First-principles data

gas-phase reaction Mn(MeCp)(CO)3 → Mn(CO)3 + MeCp; PBE0-D3(BJ); shortest Mn-C distance to the leaving ligand in the reactant 2.124 Å; longest Mn-C distance to the leaving ligand in the reactant 2.151 Å; total Wiberg-Mayer bond order to the leaving ligand 1.24; Bader charge on the leaving ligand in the reactant -0.23 e; electronic dissociation energy to unrelaxed fragments 581 kJ/mol